DFT results

According to DFT-HSE06, an N dangling bond (backed by two Si) with added H near the interface of SiO2 on Si3N4 (model 2) (distance from interface 2 into the amorphous Si3N4: 1.2 Å) (remark: one site in one model; one charge is only metastable; the glass itself may hold the carrier; a lower structure may be missing; this method missed its lab check) has a (+2/0) charge transition level above the a-Si3N4 VBM of -0.60 eV.